{"compound": "rhombohedral LuTlS₂", "space_group": "R-3m", "method": "DFT (LDA)", "calculated E_gap [eV]": 0.90}
{"compound": "cubic Cu₃SbS₄", "space_group": "P-43m", "system": "at the lattice parameters of Cu₃AsS₄", "method": "DFT-HSE06", "remark": "doubtful", "calculated E_gap [eV]": 0.40, "experiment": "unstrained Cu3SbS4 (famatinite, I-42m): band gap = 0.74 eV (298 K)"}
{"compound": "hexagonal K₃P", "space_group": "P6₃/mmc", "method": "TPSSh", "calculated E_gap [eV]": 0.75}
{"compound": "orthorhombic MnFeCoSn", "space_group": "Pmmm", "system": "at the lattice parameters of MnCoRuSn", "method": "DFT-HSE06", "calculated E_gap [eV]": 0.00}